First-principles data

Compound; Case; Functional; Remark; Bond strength (BDE, 0 K) [eV]
the gas-phase dissociation SrBr → Sr + Br; -; CCSD(T)//ωB97X-D3(BJ); not checked against measurements; 3.55
cleavage of the CH–C bond in gas-phase C2H; parent molecule: ethynyl radical; CCSD(T)//ωB97X-D3(BJ); not checked against measurements; 7.51
the gas-phase dissociation GeMeBr3 → GeBr3 + CH3; -; r2SCAN-D4//ωB97X-D3(BJ); not checked against measurements; 2.87
cleavage of the SiH2I–Cl bond in gas-phase SiH2ClI; -; PBE0-D3(BJ)//ωB97X-D3(BJ); not checked against measurements; 4.48
removal of H2O from gaseous Mo(CO)5(OH2) to leave Mo(CO)5; -; ωB97M-V//ωB97X-D3(BJ); not checked against measurements; 0.75
the gas-phase dissociation RuOBr4 → RuBr4 + O; -; B2GP-PLYP-D3(BJ)//ωB97X-D3(BJ); not checked against measurements; 3.87
gas-phase dissociation BH2(iPr) → BH2 + iPr; -; r2SCAN-D4//ωB97X-D3(BJ); not checked against measurements; 3.82
gas-phase dissociation EtC≡CEt → CH3CHCCCH2CH3 + H; parent molecule: 3-hexyne; ωB97M-V//ωB97X-D3(BJ); not checked against measurements; 3.69
gas-phase dissociation WO2(OH)(OtBu) → WO2(OtBu) + OH; -; B2GP-PLYP-D3(BJ)//ωB97X-D3(BJ); not checked against measurements; 5.16
the gas-phase dissociation CF3OCH3 → CF3 + OCH3; parent molecule: methyl trifluoromethyl ether; r2SCAN-D4//ωB97X-D3(BJ); not checked against measurements; 4.10
removal of NH3 from gaseous TiCl3(NH3) to leave TiCl3; -; ωB97M-V//ωB97X-D3(BJ); not checked against measurements; 1.29
the gas-phase dissociation AlMe(NiPr2) → AlMe + NiPr2; -; PBE0-D3(BJ)//ωB97X-D3(BJ); not checked against measurements; 2.34